r²SCAN run on LaNi4Si2 in I4/mcm, (101) surface, 7.7 Å film finished: E_surf = 1.65 J/m2
EAM (force field) run on Pt3Ag2 in R-3m, (10-11) surface, 7.2 Å film finished: E_surf = 1.85 J/m2
r²SCAN run on Al₅Ni₄Ru in P4/m, (1 0 1) surface plane, t_film = 10.7 Å (remark: doubtful: it includes the strain energy of another functional's geometry) finished: E_surf = 2.37 J/m2
HSE06 run on Nb₅Ta₂ in R-3m, (0001) surface plane, t_film = 13.3 Å (remark: doubtful: it includes the strain energy of another functional's geometry) finished: E_surf = 2.89 J/m2
SevenNet-0 (machine-learned potential) run on La2YO3 in P-3m1, (10-10) surface, 12.1 Å film finished: E_surf = 0.84 J/m2
PBEsol run on Hf3P in Cmcm, (010) surface, 10.2 Å film finished: E_surf = 2.05 J/m2
HSE06 run on SnHgSe in P3m1, (11-20) surface plane, t_film = 6.2 Å finished: E_surf = 0.09 J/m2
r²SCAN run on MgLu2Ge2 in P4/mbm, (100) surface, 7.1 Å film finished: E_surf = 1.51 J/m2
AM05 run on RhRuMgSi in F-43m, (1 1 0) surface plane, t_film = 10.5 Å (remark: doubtful: it includes the strain energy of another functional's geometry) finished: E_surf = 2.08 J/m2
MACE-MPA-0 (machine-learned potential) run on Ga₂In₃P₄Sb in Cm, (0 1 0) surface plane, t_film = 4.1 Å finished: E_surf = 0.46 J/m2
rev-vdW-DF2 run on TlLi₂AsS₄ in I-42m, (1 0 0) surface plane, t_film = 9.9 Å (remark: doubtful: it includes the strain energy of another functional's geometry) finished: E_surf = 0.40 J/m2
MS0 run on LaBiO3 in R-3, (10-11) surface, 10.2 Å film (remark: doubtful: it includes the strain energy of another functional's geometry) finished: E_surf = 0.68 J/m2
HISS run on Ga₂In₂Ca in I4/mmm, (1 0 0) surface plane, t_film = 4.6 Å (remark: doubtful: it includes the strain energy of another functional's geometry) finished: E_surf = 0.63 J/m2
HSEsol+SOC run on Al₃RuTa₂ in P6₃/mmc, (10-10) surface plane, t_film = 8.8 Å (remark: doubtful: it includes the strain energy of another functional's geometry) finished: E_surf = 2.09 J/m2
r²SCAN run on Bi₄Ni in P4/nbm, (1 0 0) surface plane, t_film = 9.7 Å (remark: doubtful) finished: E_surf = 0.37 J/m2
r²SCAN run on NiMoP in Pnma, (0 0 1) surface plane, t_film = 10.4 Å finished: E_surf = 2.02 J/m2
PBEsol run on NpO2 in Fm-3m, (111) surface, 12.3 Å film finished: E_surf = 0.97 J/m2
r²SCAN run on Cu₃AgTi₂ in P3m1, (11-20) surface plane, t_film = 4.0 Å finished: E_surf = 1.49 J/m2
PBEsol run on Cd₂Mg₂Se₃Te in R3m, (11-20) surface plane, t_film = 8.7 Å finished: E_surf = 0.36 J/m2
Stillinger-Weber (force field) run on Zn₃HgCdTe₅ in R3m, (11-20) surface plane, t_film = 8.8 Å finished: E_surf = 0.61 J/m2
HSE06 run on CoIr₂ in C2/m, (1 0 0) surface plane, t_film = 9.3 Å (remark: doubtful: it includes the strain energy of another functional's geometry) finished: E_surf = 2.86 J/m2
LDA run on Bi₂RbBr₇ in P-1, (1 0 0) surface plane, t_film = 14.7 Å (remark: doubtful: it includes the strain energy of another functional's geometry) finished: E_surf = 0.33 J/m2
r²SCAN run on Au₃V₂ in P4/nmm, (1 1 0) surface plane, t_film = 7.0 Å (remark: not the ground state; doubtful) finished: E_surf = 1.08 J/m2
PBEsol run on Ti₂ScN₂ in Immm, (0 1 0) surface plane, t_film = 8.2 Å finished: E_surf = 1.90 J/m2
PBEsol run on GdBaO₃ in R-3c, (10-10) surface plane, t_film = 7.1 Å finished: E_surf = 1.00 J/m2
r²SCAN run on AlAuS₂ in P2/c, (1 1 0) surface plane, t_film = 15.7 Å finished: E_surf = 0.64 J/m2
r²SCAN run on La₂UO₆ in P-3m1, (11-20) surface plane, t_film = 3.9 Å finished: E_surf = 0.72 J/m2
WC run on CuYP in I4₁md, (1 1 0) surface plane, t_film = 6.9 Å (remark: doubtful: it includes the strain energy of another functional's geometry) finished: E_surf = 1.48 J/m2
PBEsol run on GaAu₂Mg₃Ca₂ in Cm, (0 1 0) surface plane, t_film = 10.9 Å finished: E_surf = 0.95 J/m2
r²SCAN run on TiZrSi₄ in P-1, (0 1 0) surface plane, t_film = 10.0 Å finished: E_surf = 1.71 J/m2
PET-OMat-S (machine-learned potential) run on Al₂GaP₃ in P31m, (10-10) surface plane, t_film = 5.8 Å finished: E_surf = 0.77 J/m2
PBEsol run on Ti₈C₃N₂ in C2/m, (1 1 0) surface plane, t_film = 15.4 Å finished: E_surf = 2.63 J/m2